Calculations on one impact of a neutral 25 eV Ne atom on Si(100)-(2×1), with one H on each dimer atom (incident along the normal, on a line that passes 1.92 Å from Si 1.2 Å below the top and 0.14 Å from Si 2.5 Å below the top, slab at 0 K, at the moment of the greatest force on the projectile) with r2SCAN molecular dynamics (remark: the slab is thin for this impact; one trajectory, not a mean) yield a depth z of the projectile (z = 0 at the topmost host atom, z > 0 below) of 1.39 Å.